Calculated properties

| crystal | system | functional | remark | (+1/−1) thermodynamic transition level below the conduction band edge [eV] |
|---|---|---|---|---|
| F on O's site in amorphous InGaZnO4 of low density (4.75 g/cm³) | at an O site originally bonded to Ga at 1.88 Å, In at 2.10 Å, In at 2.22 Å, Zn at 2.47 Å | r2SCAN meta-GGA | a learned potential made the glass; not checked against measurements; one site in one model; may include the glass's own relaxation; includes a lasting rearrangement of the glass; a lower form of another sort isn't counted | -0.29 |